{"formula": "bare (0001) β-Si3N4", "case": "surface Si atom (bonded to 3 N, and to O of the adsorbate; 0.3 Å below the adsorbate-free surface's top heavy atom) beside intact adsorbed H2O2, at a coverage of 0.67/nm²", "xc": "HSE06 ΔSCF on r²SCAN+rVV10 geometries", "remark": "its lab check passed, but had no case like this; the surface is metastable, as it has a lower form; at best metastable, as a reacted form is lower", "Si 2p3/2 binding energy (referenced to the vacuum level of the adsorbate-free surface, calibrated to one measured line) [eV]": 107.36, "Si 2p3/2 BE shift from the substrate signal [eV]": 0.55}
{"formula": "(2×1)-reconstructed Si(100) surface with one Si–OH and one Si–H per dimer, all Si–OH on the same side of the row", "case": "surface Si atom (bonded to O and 2 Si, and to Br of the adsorbate; 1.5 Å below the adsorbate-free surface's top heavy atom) beside reacted Br2 (split into 2 × Br (on Si)), at a coverage of 0.85/nm²", "xc": "HSE06 ΔSCF on r²SCAN+rVV10 geometries", "remark": "its lab check passed, but had no case like this; the surface is metastable, as it has a lower form; other products may be lower", "Si 2p3/2 binding energy (referenced to the vacuum level of the adsorbate-free surface, calibrated to one measured line) [eV]": 105.42, "Si 2p3/2 BE shift from the substrate signal [eV]": 1.74}
{"formula": "pristine Si0.5Ge0.5(100) with buckled dimers in a p(2×2) arrangement", "case": "surface Si atom (bonded to Si and 2 Ge, and to Cl of the adsorbate; 0.6 Å below the adsorbate-free surface's top heavy atom) beside intact adsorbed Si2Cl6, at a coverage of 0.82/nm²", "xc": "PBEsol ΔSCF on r²SCAN+rVV10 geometries", "remark": "its lab check passed, but had no case like this; one random arrangement of the alloy; at best metastable, as a reacted form is lower", "Si 2p3/2 binding energy (referenced to the vacuum level of the adsorbate-free surface, calibrated to one measured line) [eV]": 104.95, "Si 2p3/2 BE shift from the substrate signal [eV]": 0.66}